Task: estimate the r2SCAN result for FrPaB2O6 (space group Pmn21).
Answer: average atomic basin volume of francium from Bader analysis 42.7 Å3, average atomic basin volume of protactinium from Bader analysis 16.0 Å3, average atomic basin volume of boron from Bader analysis 1.8 Å3 and average atomic basin volume of oxygen from Bader analysis 18.6 Å3

Task: estimate the r2SCAN shifted to the HSE06 gap + SOC result for C<sub>6</sub>H<sub>16</sub>I<sub>4</sub>N<sub>2</sub>Pb (space group P2<sub>1</sub>/c, #14).
Answer: calculated energy difference ΔE (absorption onset minus band gap) 0.00 eV, direct absorption onset at α = 10 μm⁻¹ 2.80 eV, direct absorption coefficient at 589 nm 1.9 per μm and ideal solar cell efficiency η (thickness L = 0.5 μm, direct absorption) 19.9 %